Computed values

MgZr2Al (P4/mmm) by HSE06 hybrid DFT → DOS within ~0.2 eV of EF 0.501 states/eV per atom, mean Fermi velocity ⟨vF⟩ 5.231 10⁵ m/s
C54 TiGe2, (100) plane strained biaxially by +1% by DFT-LDA → DOS within ~0.2 eV of EF 0.366 states/eV per atom, strain energy 2.996 meV atom⁻¹, average in-plane stress (tensile positive) 3.064 GPa